Within PBE, hexagonal Sc₄GeAlC₂ [P6̄m2, hexagonal] (-3% uniaxial strain parallel to [0001]) is found to have an average transverse strain of 0.526 %.